PET-OMAD-S (machine-learned potential) run on Ga4AlBN6 [R3], at 8 GPa (remark: without LO-TO splitting) finished: maximum zone-center phonon frequency (no LO-TO splitting) = 817 cm⁻¹
PET-OMAD-S (machine-learned potential) run on Ni3PdSi8 [Pm-3m, #221] finished: B0 = 143 GPa